Calculated properties

| crystal | space group | method | minimum first-shell coordination distance d_min of P [Å] | first-shell P bond distance (max.) [Å] |
|---|---|---|---|---|
| Sc6As2PSe3 | C2/m | r²SCAN | 2.647 | 2.715 |
| In4AsPSb2 | Cm | r²SCAN | 2.572 | 2.626 |
| silicon phosphide | C2/m | r²SCAN+D3(BJ) | 2.254 | 2.290 |
| La6As3P | Cm | r²SCAN | 2.920 | 3.049 |
| BaP3 | C2/m | r²SCAN | 2.179 | 2.227 |
| silver diphosphide | P2_1/c | r²SCAN | 2.198 | 2.692 |
| PS | C2/c | HSE06+D3 | 2.094 | 2.340 |
| SrTaP2O8 | C2/m | PBEsol | 1.508 | 1.565 |
| Ag2VPO6 | C2/m | r²SCAN | 1.528 | 1.546 |